At the HSE06 ΔSCF on r²SCAN+rVV10 geometries level, a surface Si atom (bonded to 3 O, and to C of the adsorbate; 1.2 Å below the adsorbate-free surface's top heavy atom) beside reacted C2H4 (inserted into a surface Si-O bond) on dried amorphous SiO2, with strained, exposed Si and 1.4 free OH per nm² (coverage 0.69 per nm²) (remark: its lab check passed, but had no case like this; one small patch, and a learned potential made the glass; the surface is metastable, as it has a lower form; other products may be lower) shows a Si 2p3/2 binding energy (referenced to the vacuum level of the adsorbate-free surface, calibrated to one measured line) of 108.48 eV and a XPS chemical shift of Si 2p3/2 from the substrate component of -0.37 eV.
According to HSE06 ΔSCF on r²SCAN+rVV10 geometries, a surface Si atom (bonded to 3 Si, and to Al of the adsorbate; 0.2 Å below the adsorbate-free surface's top heavy atom) beside intact adsorbed AlMe2Cl on bare Si(100) in the p(2×2) buckled-dimer reconstruction (coverage 0.85 per nm²) (remark: its lab check passed, but had no case like this; partly dissociated, with a bond stretched by over 18%; at best metastable, as a reacted form is lower) has a Si 2p3/2 binding energy (referenced to the vacuum level of the adsorbate-free surface, calibrated to one measured line) of 103.99 eV and a XPS chemical shift of Si 2p3/2 from the substrate component of -0.30 eV.